DFT results

| Compound | Space group | Case | Theory | Remark | Result |
|---|---|---|---|---|---|
| monoclinic Hg$_2$Mg$_4$Se$_2$TeS$_3$ | C2 | - | DFT-PBEsol | - | ⟨d⟩ from the Mg site to its 4 NNs 2.563 angstrom |
| orthorhombic TiGeSi$_2$O$_8$ | Immm | +1.6% biaxial (001) strain at constant perpendicular cell length | DFT-PBEsol | - | lowest q = 0 optical phonon frequency ν$_{opt}$ (minus sign if imaginary) 115.1 1/cm; one-third of the trace of the high-frequency dielectric tensor 4.912; isotropically averaged refractive index n(λ → ∞) 2.216 |
| wurtzite ZnS | P63mc | +2% biaxial strain in the (10-10) plane | vdW-DF2 | - | E$_{strained}$ − E$_{unstrained}$ 5.682 meV atom⁻¹; mean in-plane normal stress in the tension-positive convention 2.156 GPa |
| orthorhombic ZrSSe | Pnma | - | DFT-PBEsol | without LO-TO splitting | maximum zone-center phonon frequency (no LO-TO splitting) 303 1/cm |
| tetragonal CoRh$_4$ | I4/m | - | hybrid DFT (HSE06) | - | total magnetic moment per atom 0.84 Bohr magnetons per atom |
| BiS2 | P-1 | - | AFQMC | - | cohesive energy E$_c$ 3.174 eV/atom |
| rhombohedral PbNaSeI | R3m | - | PET-MAD-S 1.6 (machine-learned potential) | without LO-TO splitting | maximum zone-center phonon frequency (no LO-TO splitting) 151 1/cm |
| monoclinic InFeAg$_2$O$_4$ | C2/m | - | DFT (r2SCAN) | - | bulk modulus B 136 GPa |
| InAl2As2Sb | Pm | - | DFT (r2SCAN) | - | average volume per atom 26.6 Å³/atom |
| monoclinic BSH | P2$_1$/m | cell parameters taken from BSF | PET-MAD-S 1.6+D3(BJ) (machine-learned potential) | without LO-TO splitting | maximum zone-center phonon frequency (no LO-TO splitting) 2618 1/cm |
| Cs2SeF2Br2Cl2 | Fmmm | - | DFT (LDA) | doubtful: the cell and its end members may not have kept one structure | mixing enthalpy with respect to I4/mmm Cs$_2$SeF$_2$Cl$_4$ and I4/mmm Cs$_2$SeF$_2$Br$_4$ -1.009 meV atom⁻¹ |
| tetragonal Ga$_4$NAs$_2$Sb | I$\bar{4}$ | - | BEEF-vdW | - | average volume per atom 21.8 Å³/atom |